AlB3N4 (space group P-43m, #215), under uniaxial strain of +3% in the [111] direction
functional: r2SCAN
strain-induced change in total energy: 12.29 meV atom⁻¹
tension-positive uniaxial stress: 18.56 GPa

bcc Li, under uniaxial strain of +2.4% in the [001] direction
functional: MEAM (force field)
strain-induced change in total energy: 0.657 meV atom⁻¹
tension-positive uniaxial stress: 0.098 GPa

Ga2AlP2As (space group I-4m2), -2.25% biaxial strain in the (001) plane, other dimensions held
functional: PET-OMAD-S (machine-learned potential)
strain-induced change in total energy: 11.79 meV atom⁻¹
mean in-plane stress σ∥ (positive = tensile): -4.197 GPa

Al2S3 (space group C2/m, #12), ε_biax = -1% in the (001) plane
functional: MACE-MPA-0+D3(BJ) (machine-learned potential)
strain-induced change in total energy: 1.749 meV atom⁻¹
mean in-plane stress σ∥ (positive = tensile): -1.306 GPa

Ag2CdZrS4 (space group I-42m, #121), ε_biax = -0.5% in the (100) plane
functional: PBEsol
strain-induced change in total energy: 0.114 meV atom⁻¹
mean in-plane stress σ∥ (positive = tensile): -0.153 GPa

CaSbO2Cl (space group P2_1/m, #11), biaxially strained by +2% in the (001) plane, cell otherwise fixed
functional: PET-MAD-S 1.6 (machine-learned potential)
strain-induced change in total energy: 5.293 meV atom⁻¹
mean in-plane stress σ∥ (positive = tensile): 2.120 GPa

PbCd3Se3Te (space group Pmm2), -3% biaxial strain in the (010) plane
functional: r2SCAN
strain-induced change in total energy: 7.956 meV atom⁻¹
mean in-plane stress σ∥ (positive = tensile): -1.221 GPa

Mg2Hg2Se3Te (space group P3m1, #156), ε_biax = +2% in the (0001) plane
functional: AM05
strain-induced change in total energy: 5.365 meV atom⁻¹
mean in-plane stress σ∥ (positive = tensile): 1.440 GPa

Rb2LiRhBr6 (space group P-3m1), +1% uniaxial strain along [11-20]
functional: SevenNet-0+D3(BJ) (machine-learned potential)
strain-induced change in total energy: 0.159 meV atom⁻¹
tension-positive uniaxial stress: 0.171 GPa

GeSi2 (space group I-4m2, #119), ε_biax = -3% in the (001) plane
functional: r2SCAN
strain-induced change in total energy: 21.73 meV atom⁻¹
mean in-plane stress σ∥ (positive = tensile): -5.715 GPa

LaTaO4 (space group I4_1/a, #88), ε_biax = +3.6% in the (001) plane
functional: PET-OMat-S (machine-learned potential)
strain-induced change in total energy: 24.07 meV atom⁻¹
mean in-plane stress σ∥ (positive = tensile): 6.814 GPa

AlN (space group F-43m), +1.5% biaxial strain in the (001) plane
functional: PET-OMat-S (machine-learned potential)
strain-induced change in total energy: 4.332 meV atom⁻¹
mean in-plane stress σ∥ (positive = tensile): 4.188 GPa

SnGe (space group R-3m), +2% biaxial strain in the (0001) plane, other dimensions held
functional: GFN1-xTB (tight binding)
strain-induced change in total energy: 7.809 meV atom⁻¹
mean in-plane stress σ∥ (positive = tensile): 2.017 GPa

Pb3CdSnS5 (space group R3m), +0.5% uniaxial strain along [0001]
functional: PBEsol
strain-induced change in total energy: 0.107 meV atom⁻¹
tension-positive uniaxial stress: 0.286 GPa

orthorhombic AgCNS (space group Pnnm, #58), ε_biax = -1% in the (001) plane
functional: LDA
strain-induced change in total energy: 0.455 meV atom⁻¹
mean in-plane stress σ∥ (positive = tensile): -0.404 GPa

Cd2ZnTe3 (space group P3m1, #156), ε_biax = +0.5% in the (0001) plane
functional: PBEsol
strain-induced change in total energy: 0.383 meV atom⁻¹
mean in-plane stress σ∥ (positive = tensile): 0.381 GPa